First-principles data

At the HSE level, Al₃Pt₄Ti (space group I4/mmm, #139) shows a density of states within about 0.2 eV of the Fermi energy of 0.353 states/eV per atom.

At the optB88-vdW level, Sr3CaCl4Br4 (space group Cm) shows a volume of 31 Å3/atom.

According to LDA, RhRu₃ (space group Pm3̄m, #221) has a volume of 13 Å3/atom.

According to GGA-PBEsol, NbTa₅Te₆ (space group P6̄2m, #189) has a bulk modulus B of 140 GPa.

According to GGA-PBEsol, TiGeO₄ (space group I4̄m2, #119) (remark: without LO-TO splitting) has a highest optical phonon frequency at Γ of 743 cm^-1.

According to r²SCAN, Mg2Zn3STe4 (space group R3m) (+0.5% biaxial strain in the (11-20) plane) has a strain energy per atom of 0.404 meV/atom and an average in-plane normal stress (+ tensile, − compressive) of 0.454 GPa.

At the GGA-PBEsol level, MoTi₂C₂Si (space group P6̄m2, #187) shows an intrinsic resistivity at 300 K of 49 μΩ-cm.

According to HSE, CaMg5As4 (space group P-3m1) (-1.5% biaxial strain in the (10-10) plane) has a lowest zone-center optical phonon frequency (negative if imaginary) of 64.92 cm^-1.

According to GGA-PBEsol, Mg5HgO6 (space group P-6m2) has a VRH shear modulus G of 23.03 GPa, a Young's modulus (Voigt–Reuss–Hill average) of 64.85 GPa, an elastic stiffness constant C11 of 155.9 GPa, an elastic stiffness constant C12 of 145.1 GPa, an elastic stiffness constant C13 of 77.56 GPa and an elastic stiffness constant C33 of 159.4 GPa.

At the PBEsol+SOC level, NiCo₄Sc₅ (space group P4/mmm, #123) shows a net magnetization of 0.1 Bohr magnetons per atom.

According to SCAN, CuRuMgSi (space group F4̄3m, #216) has an E_f of -0.2 eV atom⁻¹.

At the AM05 level, GaCd₂LiS₄ (space group I4̄2m, #121) shows a directionally averaged hole effective mass (harmonic mean) of 0.488 m_e.